{"formula": "tetragonal AlCu", "sg": "P4/nmm", "xc": "PBE", "ρ_0λ within the basal plane [10⁻¹⁶ Ω m²]": 7.034, "c-axis resistivity–mean free path product [10⁻¹⁶ Ω m²]": 7.966}
{"formula": "trigonal CNNbRu", "sg": "P3m1", "xc": "PBE", "ρ_0λ within the basal plane [10⁻¹⁶ Ω m²]": 7.373, "c-axis resistivity–mean free path product [10⁻¹⁶ Ω m²]": 18.41}